Calculated properties

The point defect N_O (site 8 of 8) in ordered Mg0.125Zn0.875O (space group P3m1) (with 12.5% nitrogen) was studied in HSE06, where its calculated energy gap between occupied and unoccupied states equals 0.000 eV.
Measurements on YAs (Fm-3m) find a formation enthalpy of -77.4 kcal/mol, or -1.68 eV/atom (NaCl structure). Within LDA, NaCl-type yttrium arsenide is found to have a heat of formation of -1.62 eV atom⁻¹.
Within r²SCAN, manganese selenide (space group Fm-3m) is found to have a magnetization M of 2.31 μB/atom.
an Al3PAs2(11-20) slab (space group P3m1) (4.0 Å thick film) was studied in PET-OMat-S (machine-learned potential), where its specific surface energy equals 0.60 J/m².